{"compound": "orthorhombic SO2 (sulfur dioxide)", "space_group": "Aea2, No. 41", "system": "pressurized to 0.5 GPa", "method": "HSE06+D3", "calculated band gap [eV]": 4.4}
{"compound": "Zr2MnIr2CuAl2", "space_group": "Fmm2", "system": "+2.25% biaxial strain in the (100) plane, other dimensions held", "method": "DFT (r2SCAN)", "calculated band gap [eV]": 0.0}
{"compound": "tetragonal Li4TeO5", "space_group": "I4/m, No. 87", "method": "HISS", "calculated band gap [eV]": 5.5}
{"compound": "monoclinic AgCuSbO3", "space_group": "Pc, No. 7", "system": "lattice parameters set to CuAgBiO3 values", "method": "hybrid DFT (HSE06)", "calculated band gap [eV]": 2.2}
{"compound": "chalcopyrite magnesium germanium arsenide", "method": "HSE12s", "calculated band gap [eV]": 1.6}
{"compound": "ecandrewsite (zinc metatitanate)", "system": "+1% strain applied along the [0001] axis", "method": "DFT (PBEsol)", "calculated band gap [eV]": 3.0, "expt.": "unstrained ZnTiO3 (R-3): band gap 3.1 eV"}
{"compound": "Na2PbGe2Te4", "space_group": "C2/m", "method": "hybrid DFT (HSE06)", "calculated band gap [eV]": 1.0}
{"compound": "orthorhombic Co2Ni3", "space_group": "Cmmm, No. 65", "system": "lattice parameters set to Rh3Co2 values", "method": "DFT (PBEsol)", "calculated band gap [eV]": 0.0}